Simulation summary

Calculations on K5Li3O4 (P-43m) with DFT (PBEsol) yield a relative permittivity ε_r (electronic contribution, averaged over directions) of 3.285, a long-wavelength index of refraction (isotropic average) of 1.813 and a refractive index difference n_e − n_o of 0.000.

With DFT (PBEsol), we obtain for monoclinic RbAg2AuSe2 (C2/m) a relative permittivity ε_r (electronic contribution, averaged over directions) of 6.172 and a long-wavelength index of refraction (isotropic average) of 2.484.